DFT results

Calculations on Ba2MgZn3 (space group Cmcm) with r²SCAN yield an electrons per atom (filled shells, Ba 5p) of 6.0, a band centre from the Fermi level (filled shells, Ba 5p) of -14.15 eV, an electrons per atom (filled shells, Zn 3d) of 10 and a band centre from the Fermi level (filled shells, Zn 3d) of -7.26 eV.

Calculations on B2Ir3Np (space group P6/mmm) with r²SCAN yield an electrons per atom (filled shells, Np 6d) of 2.4, a band centre from the Fermi level (filled shells, Np 6d) of -3.54 eV, an electrons per atom (filled shells, Np 5f) of 4.1, a band centre from the Fermi level (filled shells, Np 5f) of -0.98 eV, an electrons per atom (filled shells, Ir 5d) of 7.8 and a band centre from the Fermi level (filled shells, Ir 5d) of -3.97 eV.

Calculations on RbMnPO4 (space group P21) with r²SCAN+U yield an electrons per atom (filled shells, Rb 4p) of 6.0, a band centre from the valence band top (filled shells, Rb 4p) of -9.87 eV, an electrons per atom (filled shells, Mn 3d) of 5.2, a band centre from the valence band top (filled shells, Mn 3d) of -2.18 eV, an electrons per atom (filled shells, P 3p) of 1.1 and a band centre from the valence band top (filled shells, P 3p) of -5.97 eV.

With r²SCAN, we obtain for HfO6PbSr2 (space group P21/c) an electrons per atom (filled shells, O 2p) of 5.1 and a band centre from the valence band top (filled shells, O 2p) of -1.45 eV.

With r²SCAN+U, we obtain for RbMn(NO2)3 (space group R3) an electrons per atom (filled shells, Rb 4p) of 6.0, a band centre from the valence band top (filled shells, Rb 4p) of -9.45 eV, an electrons per atom (filled shells, Mn 3d) of 5.2, a band centre from the valence band top (filled shells, Mn 3d) of -2.65 eV, an electrons per atom (filled shells, N 2p) of 2.6 and a band centre from the valence band top (filled shells, N 2p) of -6.85 eV.

Calculations on AuCl3I2Rb6 (space group C2/m) with r²SCAN+rVV10 yield an electrons per atom (filled shells, Rb 4p) of 6.0, a band centre from the valence band top (filled shells, Rb 4p) of -9.85 eV, an electrons per atom (filled shells, Au 5d) of 10, a band centre from the valence band top (filled shells, Au 5d) of -1.00 eV, an electrons per atom (filled shells, I 5p) of 5.7 and a band centre from the valence band top (filled shells, I 5p) of -0.95 eV.

With r²SCAN+rVV10, we obtain for C18H12BeN2O2S2 (space group Aea2) an electrons per atom (filled shells, O 2p) of 4.8, a band centre from the valence band top (filled shells, O 2p) of -3.95 eV, an electrons per atom (filled shells, S 3p) of 3.7 and a band centre from the valence band top (filled shells, S 3p) of -4.15 eV.

With r²SCAN, we obtain for NPdVZr2 (space group P4/mmm) an electrons per atom (filled shells, Zr 4d) of 2.8, a band centre from the Fermi level (filled shells, Zr 4d) of -2.44 eV, an electrons per atom (filled shells, V 3d) of 3.7, a band centre from the Fermi level (filled shells, V 3d) of -1.66 eV, an electrons per atom (filled shells, Pd 4d) of 9.2 and a band centre from the Fermi level (filled shells, Pd 4d) of -3.50 eV.